Simulation summary

HfO₂(001) (monoclinic, hydroxylated, bridging OH at 7.6 nm⁻²), O atom (bonded to O and Hf of the surface; accepting an H bond from O) of adsorbed atomic O, at a coverage of 0.95/nm² / PBEsol ΔSCF on r²SCAN+rVV10 geometries (remark: not checked against measurements; less sure, as electrons probably drifted into a level that the hole pulls down) / XPS chemical shift of O 1s vs. O bonded to 2 H in H₂O(g) -3.09 eV
amorphous 2:1:2 indium-gallium-zinc oxide, O atom (of a hydroxyl; neighbours In at 2.16 Å (which has 5 O), In at 2.22 Å (5 O), Zn at 2.33 Å (5 O); H at 0.981 Å; 0.98 Å from the defect) at two interstitial H from a split H2 (charge 0; as one H on metal and a hydroxyl; the metals nearest to either H are Zn at 1.6 Å, In at 2.7 Å, In at 2.8 Å, Zn at 2.8 Å and In at 3.1 Å) / LAK ΔSCF on r²SCAN geometries (remark: a learned potential made the glass) / O 1s XPS binding energy shift vs. the mean over O atoms in the defect-free film 1.40 eV